Simulation summary

bcc W Σ3 (112)[1-10] symmetric tilt grain boundary containing Al solute, solute coverage of one atom per 0.74 nm² by RPBE (remark: the same calculation in r2SCAN missed its lab check) -> E_seg at the most favorable segregation site, relative to a substitutional site in bulk W (negative if bound) -0.14 eV